Computed values

Q: What does r²SCAN+rVV10 give for the reaction RuCp2 → C10H9Ru* + H* (by C-H scission; RuCp2 = bis(cyclopentadienyl)ruthenium) on Ru(0001) with 1 ML of H in fcc hollow sites (surface cell area 1.01 nm²)?
A: The Bader charge of the reacting Ru atom at the transition state is 0.29 e, the Bader charge of the reacting C atom at the transition state is -0.27 e and the Bader charge of the reacting H atom at the transition state is 0.03 e.